formula & theory & remark & theoretical insulator bandgap E_g [eV] \\
\hline
amorphous Al0.8B0.2O0.33N0.78–GaN interface & dielectric-dependent PBE0 & a learned potential made the glass & 4.78 \\